Formula, Space group, System, Theory, Remark, Energy of substitution [eV]
tetragonal V3B2, P4/mbm, "Ti-for-vanadium substitution (6-fold site), 1 out of 18", r2SCAN, -, 0.37
rhombohedral In2Ga2As3Sb, R3m, "Hg-for-Ga substitution (site 2 of 2), 1 out of 8", MACE-MPA-0 (machine-learned potential), -, 0.75
Ga4Se3S, P3m1, "Sn substituting for Ga (site 2 of 4), 1 in 16", PBE+D3(BJ), -, 1.52
orthorhombic CoNiSi4, Pmmn, "Zn-for-Co substitution, 1 out of 4", PBE, doubtful: it includes the strain energy of another functional's geometry, 3.37
Zr3Ag3In2, Pmm2, "Zn substituting for In (site 2 of 2), 1 in 8", r2SCAN, doubtful: it includes the strain energy of another functional's geometry, 0.57
eta2-AlCu, C2/m, "Co-for-Cu substitution (site 3 of 3), 1 out of 15", MACE-MPA-0 (machine-learned potential), -, -0.77
orthorhombic Si3Ge, Imm2, "C-for-Ge substitution, 1 out of 8", MACE-MPA-0 (machine-learned potential), -, 1.71
rhombohedral ZrTaC2, R-3m, "P-for-C substitution, 1 out of 14", RPBE, doubtful: it includes the strain energy of another functional's geometry, 1.21
IrWO5, Amm2, "Mo substituting for W, 1 in 4", revPBE, doubtful: it includes the strain energy of another functional's geometry, 0.53
trigonal In2GaSb3, P3m1, "Si-for-In substitution (site 1 of 2), 1 out of 8", PET-OMat-S (machine-learned potential), -, 0.92
orthorhombic W3MoSi8, Cmmm, "Ga-for-Si substitution (next to 1 Mo, 5 Si and 4 W), 1 out of 24", PET-OMat-S (machine-learned potential), -, 0.64
triclinic Ga2Al5As7, P1, "Zn-for-Ga substitution, 1 out of 4", PBEsol, -, 0.89
tetragonal GaAlBi2, P-4m2, "Sn-for-Ga substitution, 1 out of 8", PBEsol+D3(BJ), doubtful: it includes the strain energy of another functional's geometry, 0.26
rhombohedral Au2In3Sb, R3m, "Cd-for-Au substitution (next to 5 In and 3 Sb), 1 out of 8", PBEsol, -, 0.77
trigonal Sn2GeSeTe2, P3m1, "As-for-Te substitution (next to 3 Ge and 3 Sn), 1 out of 8", PBE, doubtful: it includes the strain energy of another functional's geometry, 0.57
triclinic TaNbW2S8, P1, "Mo-for-W substitution (site 2 of 2), 1 out of 4", PBE+D3(BJ), -, -0.17
orthorhombic Ta2O5, Cmmm, "W-for-Ta substitution, 1 out of 8", LDA, doubtful, 2.99
trigonal Ge2InSbSe5, P3m1, "Pb-for-Sb substitution, 1 out of 4", LDA, doubtful: it includes the strain energy of another functional's geometry, -0.82
trigonal In3GaTe2Se2, P3m1, "Pb-for-In substitution (next to 1 In and 3 Te), 1 out of 12", PET-OMat-S+D3(BJ) (machine-learned potential), -, 0.88
trigonal CdZn2O3, P3m1, "Ga-for-Cd substitution, 1 out of 4", PBE, -, -1.98
tetragonal SnSSe, I41md, "Bi-for-Sn substitution, 1 out of 8", AM05, doubtful: it includes the strain energy of another functional's geometry, 0.95
Hf3InN4, Pm-3m, "Zr substituting for Hf, 1 in 24", r2SCAN, -, -0.24
CrCl3, -, "Mg substituting for Cr in a sheet, 1 in 8", revPBE, doubtful: it includes the strain energy of another functional's geometry, -0.72
hexagonal SiO2, P6322, "N-for-O substitution (site 2 of 2), 1 out of 24", r2SCAN, -, 5.68